DFT results

With DFT-r2SCAN, we obtain for an O atom (bonded to 4 In at 2.10 to 2.41 Å) in amorphous In<sub>2</sub>O<sub>3</sub> (defect-free, quenched sample 6) (remark: such values missed their lab check; a learned potential made the glass) an oxygen-17 quadrupolar coupling C_Q of 2.38 MHz and an electric field gradient asymmetry parameter of 0.38. Calculations on an O atom (bonded to 2 Ga and 2 Zn at 1.83 to 2.15 Å) in amorphous Ga-Zn oxide (Ga:Zn = 1:2) (defect-free, quenched sample 5) with HSE06 on r2SCAN geometries (remark: such values missed their lab check; a learned potential made the glass) yield an oxygen-17 quadrupolar coupling C_Q of 2.82 MHz. Calculations on an O atom (bonded to 2 In and 2 Ga; 3.41 Å from the defect) at interstitial H (charge +1; as a hydroxyl; nearest metals Zn at 2.5 Å, Zn at 2.5 Å, Ga at 2.5 Å, In at 2.7 Å and In at 3.2 Å) in amorphous In-Ga-Zn oxide (In:Ga:Zn = 2:1:2) with DFT-r2SCAN (remark: such values missed their lab check; a learned potential made the glass) yield an oxygen-17 quadrupolar coupling C_Q of 1.81 MHz and an electric field gradient asymmetry parameter of 0.64. With HSE06 on r2SCAN geometries, we obtain for an O atom (bonded to 2 In, 1 Ga and 1 Zn; 4.00 Å from the defect) at an O vacancy (charge 0; the missing O was bonded to 2 Ga and 1 Zn; nearest metals Zn at 1.6 Å, Ga at 1.7 Å, Ga at 2.3 Å, Ga at 2.8 Å and Zn at 3.7 Å) in amorphous In-Ga-Zn oxide (In:Ga:Zn = 1:2:1) (remark: such values missed their lab check; a learned potential made the glass) an oxygen-17 quadrupolar coupling C_Q of 2.36 MHz. With DFT-r2SCAN, we obtain for an O atom (bonded to 3 Ga; 3.85 Å from the defect) at interstitial H (charge +1; as a hydroxyl; nearest metals Ga at 2.4 Å, Zn at 2.6 Å, Ga at 2.6 Å, Zn at 3.1 Å and Ga at 3.1 Å) in amorphous oxide of Ga and Zn in the atomic ratio 5:1 (remark: such values missed their lab check; a learned potential made the glass; includes a lasting rearrangement of the glass) an oxygen-17 quadrupolar coupling C_Q of 5.22 MHz and an electric field gradient asymmetry parameter of 0.44. With HSE06 on r2SCAN geometries, we obtain for an O atom (bonded to 3 Ga; 2.69 Å from the defect) at an O vacancy holding two H (charge 0; as two H on metals; the missing O was bonded to 1 In and 2 Ga; nearest metals Ga at 2.0 Å, In at 2.0 Å, Ga at 2.4 Å, Ga at 3.0 Å and Ga at 3.2 Å) in amorphous oxide of In and Ga in the atomic ratio 1:5 (remark: such values missed their lab check; a learned potential made the glass) an oxygen-17 quadrupolar coupling C_Q of 5.77 MHz. Calculations on an O atom (bonded to 2 Ga and 1 Zn; 3.14 Å from the defect) at an O vacancy (charge 0; the missing O was bonded to 2 Ga and 1 Zn; nearest metals Ga at 1.5 Å, Ga at 1.6 Å, Zn at 2.4 Å, Ga at 3.3 Å and Zn at 3.5 Å) in amorphous In-Ga-Zn-O (In:Ga:Zn = 1:3:6) with DFT-r2SCAN (remark: such values missed their lab check; a learned potential made the glass) yield an oxygen-17 quadrupolar coupling C_Q of 4.55 MHz and an electric field gradient asymmetry parameter of 0.39. Calculations on an O atom (bonded to 3 In and 1 Ga; 3.08 Å from the defect) at an O vacancy (charge 0; the missing O was bonded to 3 In and 1 Zn; nearest metals In at 2.0 Å, In at 2.1 Å, Zn at 2.5 Å, In at 2.7 Å and Zn at 2.9 Å) in amorphous In-Ga-Zn-O (In:Ga:Zn = 3:1:1) with LAK on r2SCAN geometries (remark: such values missed their lab check; a learned potential made the glass; it may ionize in a larger cell) yield an oxygen-17 quadrupolar coupling C_Q of -1.19 MHz. With DFT-r2SCAN, we obtain for an O atom (bonded to 3 Ga; 3.22 Å from the defect) at interstitial H (charge -1; as a hydroxyl; nearest metals Zn at 2.4 Å, Ga at 2.5 Å, Ga at 2.6 Å, Zn at 2.7 Å and Ga at 3.0 Å) in amorphous oxide of Ga and Zn in the atomic ratio 1:1 (remark: such values missed their lab check; a learned potential made the glass; metals trap two of the electrons; includes a lasting rearrangement of the glass) an oxygen-17 quadrupolar coupling C_Q of 4.46 MHz and an electric field gradient asymmetry parameter of 0.10. Calculations on an O atom (bonded to 3 Zn; 2.86 Å from the defect) at interstitial H (charge +1; as a hydroxyl; nearest metals Ga at 2.5 Å, Zn at 2.6 Å, Zn at 2.9 Å, Zn at 2.9 Å and Zn at 3.0 Å) in amorphous oxide of Ga and Zn in the atomic ratio 1:5 with HSE06 on r2SCAN geometries (remark: such values missed their lab check; a learned potential made the glass) yield an oxygen-17 quadrupolar coupling C_Q of 4.17 MHz. Calculations on an O atom (bonded to 3 In; 2.62 Å from the defect) at an O vacancy with one H 3.4 Å away (charge -1; as H on metal; the missing O was bonded to 2 In, 1 Ga and 1 Zn; the metals nearest to the vacant site are In at 1.5 Å, In at 1.8 Å, In at 2.6 Å, In at 2.8 Å and Ga at 3.4 Å) in amorphous In-Ga-Zn oxide (In:Ga:Zn = 2:3:1) with HSE06 on r2SCAN geometries (remark: such values missed their lab check; a learned potential made the glass; metals trap two of the electrons, and in HSE06 such forms are almost never as stable as charge +1) yield an oxygen-17 quadrupolar coupling C_Q of 5.77 MHz. With HSE06 on r2SCAN geometries, we obtain for an O atom (bonded to 3 Ga; 3.15 Å from the defect) at interstitial H (charge -1; as H on metal; nearest metals Ga at 1.5 Å, Zn at 2.2 Å, Ga at 2.7 Å, Ga at 3.2 Å and Zn at 3.7 Å) in amorphous oxide of Ga and Zn in the atomic ratio 2:1 (remark: such values missed their lab check; a learned potential made the glass; usually not the lowest form at this charge) an oxygen-17 quadrupolar coupling C_Q of 6.10 MHz.